DFT results

Calculations on Ru_Ti in TiSi(210) (Si/Ti-terminated, site depth 0.8 Å) (axes labelled so that b < c < a) with rev-vdW-DF2 yield a z(Ru) − z(top atoms of clean surface) of -1.02 Å, an off-centre displacement of the ruthenium atom of 0.19 Å, a r(Ru–nearest Si) of 2.35 Å, a QTAIM charge of Ru of -0.70 e and a largest shift in a host atom's position of 0.13 Å.